DFT results

Task: estimate the r2SCAN with HSE06 band edges result for S on P's site in CdP2 in Pna21 (site 4a at 0.01 0.73 0.15, in the growth that favours it most).
Answer: formation energy with Fermi level in mid gap 1.46 eV

Task: estimate the r2SCAN with HSE06 band edges result for N on O's site in Ba2MgSi2O7 in P-421m (site 2c at 0 0.5 0.86, in the growth that favours it most).
Answer: formation energy with Fermi level in mid gap 1.62 eV

Task: estimate the r2SCAN with HSE06 band edges result for Pr replacing Ag in cubic spinel AgIn5S8 in No. 216 (in the growth that favours it most) (remark: further charges may be stable).
Answer: formation energy with Fermi level in mid gap -0.37 eV

Q: What does r2SCAN with HSE06 band edges give for Se on P's site in RuP3 in P-1 (site 2i at 0.18 0.05 0.94, in the growth that favours it most) (remark: further charges may be stable)?
A: The formation energy with Fermi level in mid gap is 0.60 eV.